DFT results

According to r2SCAN+rVV10, a 2-atom Mn cluster on a free monolayer of MoS2, with one top S in 16 missing (unreacted with the surface) (remark: this method missed its lab check; only one of the forms has an atom in the vacancy; the heaped form may be barely stable, or a saddle; its magnetic state differs between methods; the flat form isn't level) has an energy of the heaped or upright form less the flat-lying form of 2.61 eV.
According to r2SCAN+rVV10, Re cluster with 4 atoms on Cu(100) (not reacted with the substrate) (remark: this method missed its lab check; the heaped form may be barely stable, or a saddle) has an energy of the heaped or upright form less the flat-lying form of 2.19 eV.
At the r2SCAN+rVV10 level, a 5-atom Al cluster on monolayer 1T-HfS2 (unreacted with the surface) (remark: this method missed its lab check) shows an energy of the heaped or upright form less the flat-lying form of -0.02 eV.
At the RPBE level, Re3 cluster adsorbed on clean TiC(100) (not reacted with the substrate) (remark: the same calculation in r2SCAN+rVV10 missed its lab check) shows an energy of the heaped or upright form less the flat-lying form of 1.97 eV.
At the rev-vdW-DF2 level, the m-WO3(001)-supported Ru_6 cluster (bare support) (not reacted with the substrate) (remark: the same calculation in r2SCAN+rVV10 missed its lab check; may include a change of the surface itself; the flat form isn't level) shows an energy of the heaped or upright form less the flat-lying form of -3.11 eV.
At the RPBE level, a 6-atom Ag cluster on bare RuO2(110) (unreacted with the surface) (remark: the same calculation in r2SCAN+rVV10 missed its lab check; the slab's magnetism may be an artefact) shows an energy of the heaped or upright form less the flat-lying form of -0.40 eV.
At the rev-vdW-DF2 level, Al3 cluster adsorbed on monolayer MoTe2 (not reacted with the substrate) (remark: the same calculation in r2SCAN+rVV10 missed its lab check; the heaped form may be barely stable, or a saddle) shows an energy of the heaped or upright form less the flat-lying form of 0.34 eV.
According to rev-vdW-DF2, 4-atom Ni cluster on clean Si(100), p(2×2) asymmetric-dimer reconstruction (not reacted with the substrate) (remark: the same calculation in r2SCAN+rVV10 missed its lab check; an atom lies within the surface; may include a change of the surface itself; the lowest form lies wholly beneath the top layer; rests on an intact structure that is metastable against reacting with the surface; the flat form may be barely stable, or a saddle; the flat form isn't level) has an energy of the heaped or upright form less the flat-lying form of 1.47 eV.
At the rev-vdW-DF2 level, a 4-atom In cluster on monolayer MoSe2 (unreacted with the surface) (remark: the same calculation in r2SCAN+rVV10 missed its lab check) shows an energy of the heaped or upright form less the flat-lying form of 0.64 eV.
At the PBEsol level, Ru_4 on α-cristobalite SiO2(101) with 4.9 Cl/nm² (not reacted with the substrate) (remark: the same calculation in r2SCAN+rVV10 missed its lab check; may include a change of the surface itself; rests on an intact structure that is metastable against reacting with the surface; the flat form may be barely stable, or a saddle; the flat form isn't level) shows an energy of the heaped or upright form less the flat-lying form of -0.20 eV.
According to RPBE, Nb_4/O-TiN(111) (full O layer on the next N sites) (not reacted with the substrate) (remark: the same calculation in r2SCAN+rVV10 missed its lab check; rests on an intact structure that is metastable against reacting with the surface; an idealized termination; the flat form isn't level) has an energy of the heaped or upright form less the flat-lying form of -1.18 eV.
At the RPBE level, a 5-atom Pd cluster on Al(111) (unreacted with the surface) (remark: the same calculation in r2SCAN+rVV10 missed its lab check; a larger cell may hold a lower, longer shape; rests on an intact structure that is metastable against reacting with the surface) shows an energy of the heaped or upright form less the flat-lying form of 1.31 eV.
At the r2SCAN+rVV10 level, a 4-atom In cluster on bare InP(110) (unreacted with the surface) (remark: this method missed its lab check; the heaped form may be barely stable, or a saddle; the flat form isn't level) shows an energy of the heaped or upright form less the flat-lying form of 1.00 eV.
At the PBEsol level, the Sn_2 cluster on a 1T-SnS2 monolayer (not reacted with the substrate) (remark: the same calculation in r2SCAN+rVV10 missed its lab check) shows an energy of the heaped or upright form less the flat-lying form of 1.45 eV.